A surface O atom (bonded to Si, and to Zr of the adsorbate; 0.2 Å below the adsorbate-free surface's top heavy atom; one of 3 alike) beside the adsorbed product of the step O-H* + (O)2Zr(NMe2)2* → (O)3Zr(NMe2)* + HNMe2 (earlier: Zr(NMe2)4 binds at O-H and loses NMe2 as HNMe2, then the grafted group loses NMe2 as HNMe2 to another O-H) on amorphous SiO2 surface with OH at an areal density of 4.1 nm⁻² (coverage 0.69 per nm²) was studied in PBEsol ΔSCF on r2SCAN+rVV10 geometries (remark: its lab check passed, but had no case like this; one small patch, and a learned potential made the glass; the surface is metastable, as it has a lower form; the product may have lower forms), where its BE(O 1s) relative to E_vac of the surface prior to adsorption (single-line experimental calibration) equals 536.96 eV and its ΔBE(O 1s) vs. the substrate peak equals -1.20 eV.
A surface O atom (bonded to 4 La; 1.1 Å below the adsorbate-free surface's top heavy atom) beside reacted H2S (split into SH (on La) and H (on O)) on La2O3(0001) (hexagonal phase, clean surface) (coverage 0.83 per nm²) was studied in r2SCAN ΔSCF on r2SCAN+rVV10 geometries (remark: its lab check passed, but had no case like this; other products may be lower; a little less sure, as it converged slowly), where its BE(O 1s) relative to E_vac of the surface prior to adsorption (single-line experimental calibration) equals 532.87 eV.
An O atom (in C5H12CuNO; bonded to C and Cu) of the adsorbed product of the step Si-H* + Cu(dmap)2 → Si-Cu(dmap)* + Hdmap (dmap = 1-dimethylamino-2-propoxo) on H–Si(100)(2×1) with one Si–H bond per dimer atom (coverage 0.85 per nm²) was studied in r2SCAN ΔSCF on r2SCAN+rVV10 geometries (remark: its lab check passed, but had no case like this; the product may have lower forms), where its BE(O 1s) relative to E_vac of the surface prior to adsorption (single-line experimental calibration) equals 534.22 eV.
Within HSE06 ΔSCF on r2SCAN+rVV10 geometries, a surface O atom (bonded to 2 H and Zr; donating an H bond to Se; 1.0 Å above the adsorbate-free surface's top heavy atom) beside reacted H2Se (split into HSe (on Zr) and H (on O)) on monoclinic ZrO2(-111) hydroxylated to 4.5 bridged OH groups/nm² (coverage 0.75 per nm²) (remark: its lab check passed, but had no case like this; other products may be lower) is found to have a BE(O 1s) relative to E_vac of the surface prior to adsorption (single-line experimental calibration) of 538.09 eV and a ΔBE(O 1s) vs. the substrate peak of 3.46 eV.
A surface O atom (bonded to Sn, and to Sn of the adsorbate; accepting an H bond from O; level with the adsorbate-free surface's top heavy atom) beside the adsorbed product of the step (O)2Sn(NMe2)2* + H2O → (O)2Sn(NMe2)(OH)* + HNMe2 (earlier: Sn(NMe2)4 binds at O-H and loses NMe2 as HNMe2, then the grafted group loses NMe2 as HNMe2 to another O-H) on SnO2(110) (rutile), hydroxylated, with 4.7 terminal OH/nm² and 4.7 bridging OH/nm² (coverage 0.78 per nm²) was studied in PBEsol ΔSCF on r2SCAN+rVV10 geometries (remark: its lab check passed, but had no case like this; one NMe2 had taken a further hydrogen beforehand, which the equation doesn't show; the product may have lower forms), where its BE(O 1s) relative to E_vac of the surface prior to adsorption (single-line experimental calibration) equals 535.33 eV and its ΔBE(O 1s) vs. the substrate peak equals -0.61 eV.
An O atom (in C4H9O; bonded to C, and to Ti of the surface; accepting an H bond from O) of the adsorbed product of the step OH* + tBuOH → OtBu* + H2O on hydroxylated (001) surface of anatase TiO2 with 4.7 terminal OH groups per nm² (coverage 0.78 per nm²) was studied in PBEsol ΔSCF on r2SCAN+rVV10 geometries (remark: the real surface's full reconstruction is left out; the product may have lower forms), where its BE(O 1s) relative to E_vac of the surface prior to adsorption (single-line experimental calibration) equals 536.66 eV and its ΔBE(O 1s) vs. the substrate peak equals 0.97 eV.
Within HSE06 ΔSCF on r2SCAN+rVV10 geometries, an O atom (bonded to Ru, and to Hf of the surface) of intact adsorbed RuO4 on amine-functionalized monoclinic HfO2(001) bearing 3.8 bridging NH2 and 3.8 bridging OH groups per square nanometer (coverage 0.95 per nm²) (remark: its lab check passed, but had no case like this; the surface is metastable, as it has a lower form; less sure, as electrons probably drifted into a level that the hole pulls down) is found to have a BE(O 1s) relative to E_vac of the surface prior to adsorption (single-line experimental calibration) of 537.03 eV and a ΔBE(O 1s) vs. the substrate peak of 2.33 eV.
Within LAK ΔSCF on r2SCAN geometries, an O atom (bonded to 2 Hf at 2.05 to 2.30 Å and 2 Zr at 2.10 to 2.46 Å; 2.5 Å from the defect's centre; 4.1 Å into the orthorhombic Hf0.5Zr0.5O2 from the electrode's outer plane that the polarization points away from) at an O vacancy (4.0 Å into the orthorhombic Hf0.5Zr0.5O2 from the electrode's outer plane that the polarization points away from) in a stack of orthorhombic Hf0.5Zr0.5O2 sandwiched between two TiN(111) electrodes with 5.6 extra O/nm² (remark: atoms' shifts narrowly missed their lab check; one small model of the interface; the oxide has a head-to-head domain wall; the oxide's binding energies are probably too high) is found to have an O 1s BE (vs. EF, calibrated to one measured line) of 531.40 eV.
Within r2SCAN ΔSCF, an O atom (bonded to 1 B at 1.37 Å and 1 Al at 1.77 Å with an angle of 119°; bonded to the added B; 2.5 Å into the amorphous Al2O3 from the electrode's outer plane) at interstitial B (1.2 Å outside the electrode's outer plane) in a stack of sandwich of non-crystalline Al2O3 between molybdenum (110) slabs enriched in oxygen by 6.2 atoms per nm² (remark: atoms' shifts narrowly missed their lab check; one small model of the interface; the stack has a lower, rebuilt form; includes a wider rearrangement of the stack; atoms move off their sites; the oxide's binding energies are probably too high) is found to have an O 1s BE (vs. EF, calibrated to one measured line) of 531.32 eV.
An O atom (bonded to C, and to 2 Ta of the surface) of intact adsorbed hexafluoroacetylacetone (enol) on clean Ta(110) (coverage 0.81 per nm²) was studied in RPBE ΔSCF on r2SCAN+rVV10 geometries (remark: its lab check passed, but had no case like this), where its O 1s binding energy (referenced to the Fermi level, calibrated to one measured line) equals 531.89 eV.
An O atom (bonded to 2 Hf at 2.10 to 2.11 Å and 2 Mo at 2.12 to 2.18 Å; 2.6 Å from the defect's centre; 1.7 Å into the monoclinic HfO2(010) from the electrode's outer plane) at interstitial O (1.5 Å outside the electrode's outer plane) in a stack of monoclinic HfO2(010) film with Mo(110) top and bottom electrodes and 5.6 × 10¹⁴ cm⁻² of extra oxygen was studied in PBEsol ΔSCF on r2SCAN geometries (remark: atoms' shifts narrowly missed their lab check; one small model of the interface; the oxide's binding energies are probably too high), where its O 1s BE (vs. EF, calibrated to one measured line) equals 530.84 eV.
Within PBEsol ΔSCF on r2SCAN+rVV10 geometries, a surface O atom (bonded to 2 Ta, and to Al of the adsorbate; 1.7 Å below the adsorbate-free surface's top heavy atom) beside the adsorbed product of the step O-H* + AlMe2(OiPr) → O-AlMe(OiPr)* + CH4 on amorphous Ta2O5 surface with OH at an areal density of 4.7 nm⁻² (coverage 0.79 per nm²) (remark: its lab check passed, but had no case like this; one small patch, and a learned potential made the glass; the surface is metastable, as it has a lower form; the product may have lower forms) is found to have a BE(O 1s) relative to E_vac of the surface prior to adsorption (single-line experimental calibration) of 535.45 eV and a ΔBE(O 1s) vs. the substrate peak of 0.11 eV.
An O atom (in C6O5W; bonded to C; 5.2 Å above the adsorbate-free surface's top heavy atom; one of 2 alike) of reacted W(CO)6 (split into C6O5W (on Al and N) and O (on Al)) on bare AlN(10-10) (coverage 1.08 per nm²) was studied in PBEsol ΔSCF on r2SCAN+rVV10 geometries (remark: its lab check passed, but had no case like this; other products may be lower), where its BE(O 1s) relative to E_vac of the surface prior to adsorption (single-line experimental calibration) equals 537.93 eV.
Within PBEsol ΔSCF on r2SCAN+rVV10 geometries, an O atom (bonded to H and C, and to 2 Cu of the surface) of intact adsorbed iPrOH on bare Cu(100) (coverage 0.99 per nm²) is found to have an O 1s binding energy (referenced to the Fermi level, calibrated to one measured line) of 533.34 eV.
A surface O atom (bonded to Ir, and to Si of the adsorbate; 0.8 Å above the adsorbate-free surface's top heavy atom) beside reacted SiBr4 (split into Br2Si (on Ir and O) and 2 × Br (on Ir)) on Ir(111) slab with a p(2×2) array of O adatoms in threefold fcc positions (¼ monolayer) (coverage 0.98 per nm²) was studied in RPBE ΔSCF on r2SCAN+rVV10 geometries (remark: its lab check passed, but had no case like this; other products may be lower), where its O 1s binding energy (referenced to the Fermi level, calibrated to one measured line) equals 529.25 eV.
An O atom (in C2H5O; bonded to C, and to Ga of the surface; accepting an H bond from O) of the adsorbed product of the step OH* + EtOH → OEt* + H2O on hydroxylated β-Ga2O3(010) (5.8 terminal OH/nm², 5.8 bridging OH/nm²) (coverage 0.73 per nm²) was studied in r2SCAN ΔSCF on r2SCAN+rVV10 geometries (remark: its lab check passed, but had no case like this; the product may have lower forms), where its BE(O 1s) relative to E_vac of the surface prior to adsorption (single-line experimental calibration) equals 536.06 eV, its ΔBE(O 1s) vs. the substrate peak equals 0.32 eV, its ΔBE_initial(O 1s) vs. substrate peak equals -0.28 eV and its final-state contribution to the O 1s core-level shift relative to the substrate peak equals 0.60 eV.
Within PBEsol ΔSCF on r2SCAN+rVV10 geometries, a surface O atom (bonded to Ga, and to Zn of the adsorbate; 0.1 Å above the adsorbate-free surface's top heavy atom) beside the adsorbed product of the step O-H* + ZnEt2 → O-ZnEt* + C2H6 on OH/H-terminated GaAs(110) (one OH on each top-layer Ga, one H on each top-layer As) (coverage 0.74 per nm²) (remark: its lab check passed, but had no case like this; the surface is metastable, as it has a lower form; the product may have lower forms) is found to have a BE(O 1s) relative to E_vac of the surface prior to adsorption (single-line experimental calibration) of 533.97 eV.
Within HSE06 ΔSCF on r2SCAN+rVV10 geometries, a surface O atom (bonded to H and Zn, and to In of the adsorbate; accepting an H bond from O; 0.1 Å above the adsorbate-free surface's top heavy atom) beside the adsorbed product of the step O-H* + InMe3 → O-InMe2* + CH4 on hydroxylated wurtzite ZnO(10-10) with 3.0 on-top OH, 3.0 μ-OH and 3.0 H2O per square nanometre (coverage 0.75 per nm²) (remark: its lab check passed, but had no case like this; the product may have lower forms) is found to have a BE(O 1s) relative to E_vac of the surface prior to adsorption (single-line experimental calibration) of 536.61 eV and a ΔBE(O 1s) vs. the substrate peak of 1.66 eV.
A surface O atom (bonded to Ge, and to Ti of the adsorbate; level with the adsorbate-free surface's top heavy atom) beside the adsorbed product of the step O-H* + Ti(NMe2)4 → O-Ti(NMe2)3* + HNMe2 on Ge(100)-(2×1):H,OH with one of each on every dimer and all OH along the same edge of the row (coverage 0.78 per nm²) was studied in PBEsol ΔSCF on r2SCAN+rVV10 geometries (remark: its lab check passed, but had no case like this; the product may have lower forms), where its BE(O 1s) relative to E_vac of the surface prior to adsorption (single-line experimental calibration) equals 534.83 eV.
Within r2SCAN ΔSCF on r2SCAN+rVV10 geometries, an O atom (in C2H3O2; bonded to C, and to 2 Y of the surface) of reacted acetic acid (split into C2H3O2 (on Y) and H (on O)) on OH-terminated bixbyite Y2O3(111) with a bridging OH density of 3.1 nm⁻² (coverage 0.52 per nm²) (remark: its lab check passed, but had no case like this; other products may be lower) is found to have a BE(O 1s) relative to E_vac of the surface prior to adsorption (single-line experimental calibration) of 535.88 eV, a ΔBE(O 1s) vs. the substrate peak of 2.99 eV, a ΔBE_initial(O 1s) vs. substrate peak of 1.78 eV and a final-state contribution to the O 1s core-level shift relative to the substrate peak of 1.21 eV.
Within PBEsol ΔSCF on r2SCAN+rVV10 geometries, an O atom (bonded to C, and to Pd of the surface; accepting an H bond from O) of intact adsorbed acetylacetone (enol) on clean Pd(111) (coverage 0.95 per nm²) (remark: its lab check passed, but had no case like this) is found to have an O 1s binding energy (referenced to the Fermi level, calibrated to one measured line) of 530.42 eV.
A surface O atom (bonded to H and 2 Al, and to Al of the adsorbate; donating 2 H bonds to O; 0.1 Å above the adsorbate-free surface's top heavy atom) beside intact adsorbed AlH3(NEtMe2) on hydroxylated α-Al2O3(0001) slab carrying 15.3 bridging OH groups per square nanometer of surface (coverage 0.73 per nm²) was studied in r2SCAN ΔSCF on r2SCAN+rVV10 geometries (remark: its lab check passed, but had no case like this), where its BE(O 1s) relative to E_vac of the surface prior to adsorption (single-line experimental calibration) equals 536.18 eV, its ΔBE(O 1s) vs. the substrate peak equals 1.94 eV, its ΔBE_initial(O 1s) vs. substrate peak equals 1.49 eV and its final-state contribution to the O 1s core-level shift relative to the substrate peak equals 0.45 eV.
An O atom (in Cl2HHfO; bonded to H and Hf, and to Ga of the surface; donating an H bond to O) of the adsorbed product of the step O-HfCl3* + H2O → O-HfCl2(OH)* + HCl (earlier: HfCl4 binds at O-H and loses Cl as HCl) on amorphous InGaZnO4 with 6.9 OH per nm² (coverage 0.86 per nm²) was studied in PBEsol ΔSCF on r2SCAN+rVV10 geometries (remark: its lab check passed, but had no case like this; one small patch, and a learned potential made the glass; the surface is metastable, as it has a lower form; the product may have lower forms), where its BE(O 1s) relative to E_vac of the surface prior to adsorption (single-line experimental calibration) equals 535.87 eV and its ΔBE(O 1s) vs. the substrate peak equals 1.22 eV.
Within r2SCAN ΔSCF, an added O atom (bonded to 6 Ti at 2.15 to 2.48 Å; 4.4 Å into the electrode from the electrode's outer plane) at O on N's site (4.4 Å into the electrode from the electrode's outer plane) in a stack of monoclinic HfO2(010) between TiN(001) electrodes with 7.5 more O per nm² (remark: atoms' shifts narrowly missed their lab check; one small model of the interface) is found to have an O 1s BE (vs. EF, calibrated to one measured line) of 530.84 eV.